First-principles data

1. hydroxylated monoclinic ZrO₂(001) surface (7.5 bridging OH/nm²), C atom (in CH3AlCl; bonded to 3 H and Al) of the adsorbed product of the step O-H* + AlMe2Cl → O-AlMeCl* + CH4, coverage 0.93 per nm²: r2SCAN+rVV10 (remark: the product may have lower forms) C–H bond length 1.09 Å, C–Al bond length 1.96 Å, Δz above the uppermost heavy atom of the adsorbate-free surface 2.6 Å
2. gaseous IrF3, name: iridium trifluoride: G0W0@ωB97X-D3(BJ)//ωB97X-D3(BJ) (remark: not checked against measurements) binding energy of occupied level 13, counted from the highest, with levels of like energy grouped 17.2 eV, binding energy of occupied level 14, counted from the highest, with levels of like energy grouped 18.0 eV, binding energy of occupied level 15, counted from the highest, with levels of like energy grouped 18.3 eV, binding energy of occupied level 16, counted from the highest, with levels of like energy grouped 18.8 eV, binding energy of occupied level 17, counted from the highest, with levels of like energy grouped 36.4 eV, binding energy of occupied level 18, counted from the highest, with levels of like energy grouped 37.2 eV
3. gaseous MnCp(CO)(CNMe), name: carbonyl(cyclopentadienyl)(methyl isocyanide)manganese: r2SCAN-D4//ωB97X-D3(BJ) (remark: not checked against measurements; a ground state's spin is unsure; this method's vertical and adiabatic electronic energies are in an impossible order, so at least one is poor) VIE 6.25 eV, AIE 6.63 eV
4. ordered Ga₀.₁₂₅Al₀.₈₇₅N (space group Cm, no. 8), Ir_Ga defect, an ordered alloy: r2SCAN with HSE06 band edges (remark: such peaks were too low in GaN) vertical emission energy for radiative electron capture by the +1 state 2.25 eV
5. surface reaction CH₃OH* → CH₂OH* + H* over Ru(0001) in the presence of 2.5 adsorbed acac groups per nm², 1.59 nm² cell, acac: acetylacetonate: RPBE//rev-vdW-DF2 (remark: the barrier may be too high, as the path starts above the reactants' lowest state; the clean surface's cell may differ in width) E_TS(covered) − E_TS(clean), both relative to the gas phase -0.11 eV
6. hydroxylated (101) face of α-cristobalite SiO₂ with 4.9 OH nm⁻² present as single silanols, band of the symmetric C-H stretch of CH2 bonded to two C (mixed with the C-H stretch of CH2 bonded to two C; the lower in wavenumber of 2 such; one mode per cell) at the reacting site after the step O-H* + Ir(EtCp)(cod) → O-Ir(cod)* + EtCpH (cod = 1,5-cyclooctadiene), 1.6 nm² cell: r2SCAN+rVV10 (remark: such values missed their lab check in r2SCAN+rVV10; the product may have lower forms) harmonic vibrational frequency 2989 cm⁻¹, anharmonic vibrational frequency in the Morse approximation 2857 cm⁻¹, harmonic band position after H → D exchange 2179 cm⁻¹
7. amorphous In₂O₃ with an O vacancy, 180-atom sample no. 2, Fermi level at the conduction band minimum, against ½O2: HISS (remark: a learned potential made the glass; not checked against measurements) lowest defect formation energy over all sites, charge state +2 1.63 eV
8. Ge4SeS3 (space group P-1), Ta on Ge's site, an ordered alloy, on the 2i site with 3 S neighbours at a mean 2.44 Å, with the pure elements as reservoirs: r2SCAN+rVV10 with HSE06 band edges (remark: not checked against measurements) formation energy (E_F = E_g/2) 0.56 eV, stable charge state q at midgap E_F 0.00 e
9. CuAu-I ordered InGaAs2 (space group P-4m2), Zn on Ga's site next to a vacancy of As, In and Ga in alternate (001) planes (the real alloy is mostly random), charge 0, atom: Zn with 3 As at 2.39 to 2.40 Å, part of the defect: r2SCAN ΔSCF (remark: such values missed their lab check, which had only other elements; one k-point can split like atoms by about 0.3 eV) ΔE_B(Zn 2p) relative to Zn_Ga (q = -1) 0.70 eV, initial-state contribution to the Zn 2p core-level shift relative to substitutional Zn on the Ga site in charge state -1 0.61 eV, final-state screening term in ΔE_B(Zn 2p) relative to Zn_Ga(q = -1) 0.09 eV
10. YAl₃N₄ (space group Cm, no. 8), K_Y defect, an ordered alloy: r²SCAN (remark: the spin is unsure) N_unpaired (q = +4) 0.0, N_unpaired (q = +3) 1, N_unpaired (q = +2) 0.0, N_unpaired (q = +1) 1, N_unpaired (q = 0) 2, N_unpaired (q = -1) 1
11. GaP (space group F-43m), recoiling Ga atom, bonded to 4 P, 144-atom cell at 0 K, kicked along [-1 1 0.2], 43° from pointing at a bonded neighbour, on a line that passes 0.5 Å from the Ga atom 3.8 Å ahead, one trajectory after a recoil of 13.1 eV: r2SCAN molecular dynamics excess potential energy over the defect-free crystal at t = 59.57 fs 8.15 eV, excess potential energy over the defect-free crystal at t = 88.94 fs 9.49 eV, excess potential energy over the defect-free crystal at t = 130.65 fs 10.23 eV, excess potential energy over the defect-free crystal at t = 196.67 fs 9.83 eV, excess potential energy over the defect-free crystal at t = 290.58 fs 9.65 eV, excess potential energy over the defect-free crystal at t = 436.68 fs 9.04 eV
12. In-for-Se substitution in a freestanding 1T-phase PtSe₂ monolayer: rev-vdW-DF2 (remark: such values missed their lab check) (1+/0) level relative to the valence band maximum 0.51 eV, (1+/0) level's depth below the conduction band minimum 0.79 eV, ε(+1/0) − E_vac -5.35 eV, (0/1-) level relative to the valence band maximum 0.93 eV, (0/1-) level's depth below the conduction band minimum 0.38 eV, ε(0/-1) − E_vac -4.93 eV
13. zirconium silicate (space group I4₁/amd, no. 141), P_Si-N_O associate, charge 0: r²SCAN (remark: such values missed their lab check) O 1s ΔBE (initial state, defective minus perfect crystal, 2-atom average at 3.7 Å from the defect center) -0.07 eV, initial-state ΔBE(O 1s) vs. defect-free crystal (single atom at r = 4.8 Å from defect center) -0.17 eV
14. Zr (space group P63/mmc), interstitial C, most stable site, C next to 6 Zr: r²SCAN lowest of the three local vibrational mode energies of C (host atoms fixed) 65 meV, ħω_2 of C in the frozen host (ω_1 ≤ ω_2 ≤ ω_3) 66 meV, highest of the three localised-mode energies of carbon (frozen host) 66 meV
15. isolated Mg adatom at the A-type step (square microfacet) of Ni(111): RPBE (remark: the same calculation in r2SCAN+rVV10 missed its lab check on metal adatoms) E_ads(step foot) relative to the gas-phase atom (negative = exothermic) -2.413 eV
16. wurtzite AlN (space group P63mc), C on Al's site, net spin 1 μB at charge -2 and 0 μB at charge -3, in a metastable form at charge -3: DD-r2SCAN (remark: it has rearranged away from the named sites; one charge is never the lowest (negative U); one vibration describes it poorly; such values missed their lab check) Huang–Rhys factor S for relaxation in charge state -2 from the geometry of charge state -3 18, effective phonon energy at charge -2, -2/-3 configuration coordinate 69 meV, Huang–Rhys factor S for relaxation in charge state -3 from the geometry of charge state -2 40, effective phonon energy at charge -3, -2/-3 configuration coordinate 50 meV, free-to-bound emission linewidth at 0 K (hole capture in charge state -3) 0.44 eV